Calculated properties

DFT (r2SCAN) gives the (110) face of TiNbMoZn [P4mm, No. 99] (9.2 Å film) an average DOS within approximately ±0.2 eV of the Fermi level of 0.858 states/eV per atom.
HISS predicts that the (100) face of Cs2AuMnBr6 [I4/mmm, No. 139] (3.9 Å film) has an electron affinity (EA) of 5.29 eV.